With r²SCAN+U, we obtain for Sr₂MnCrO₆ [Cmc2₁, no. 36] a largest atom-resolved magnetic moment of 2.49 μ_B, a spontaneous magnetization of 0.10 T and a magnetic energy difference ΔE = E_other − EFM (lowest-energy other order) of -58 meV per magnetic atom.
Calculations on Sc₂Ni₂GeTe [R3̄m, no. 166] with r2SCAN meta-GGA (remark: the magnetic order is undecided) yield a largest atom-resolved magnetic moment of 0.10 μ_B, a spontaneous magnetization of 0.02 T, an absolute spin polarisation at the Fermi level of 15 % and a magnetic energy difference ΔE = E_other − EFM (lowest-energy other order) of 1.1 meV per magnetic atom.
With r2SCAN meta-GGA, we obtain for LiCuFe₂S₄ [Fmm2, no. 42] a largest atom-resolved magnetic moment of 3.38 μ_B, a spontaneous magnetization of 0.00 T and a magnetic energy difference ΔE = E_other − EFM (lowest-energy other order) of -431 meV per magnetic atom.
With r²SCAN+U+rVV10, we obtain for K2MnAuF8 [C2/m] a largest atom-resolved magnetic moment of 3.24 μ_B, a spontaneous magnetization of 0.00 T and a magnetic energy difference ΔE = E_other − EFM (lowest-energy other order) of -1 meV per magnetic atom.
With r²SCAN+U, we obtain for Ba₂Fe₆O₁₁ [R3, no. 146] a largest atom-resolved magnetic moment of 3.96 μ_B, a spontaneous magnetization of 0.00 T and a magnetic energy difference ΔE = E_other − EFM (lowest-energy other order) of -301 meV per magnetic atom.
Calculations on cubic perovskite SrVO₃ with r2SCAN meta-GGA yield a largest atom-resolved magnetic moment of 0.82 μ_B, a spontaneous magnetization of 0.21 T, an absolute spin polarisation at the Fermi level of 99 % and a magnetic energy difference ΔE = E_other − EFM (lowest-energy other order) of 4 meV per magnetic atom.
With DFT (PBE), we obtain for Li6CoAl3 [P4mm] a largest atom-resolved magnetic moment of 0.52 μ_B, a spontaneous magnetization of 0.03 T, an absolute spin polarisation at the Fermi level of 10 % and a magnetic energy difference ΔE = E_other − EFM (lowest-energy other order) of 0.0 meV per magnetic atom.
With PBE+U, we obtain for LiFe₂F₇ [C2/c, no. 15] a largest atom-resolved magnetic moment of 3.99 μ_B, a spontaneous magnetization of 0.00 T and a magnetic energy difference ΔE = E_other − EFM (lowest-energy other order) of -148 meV per magnetic atom.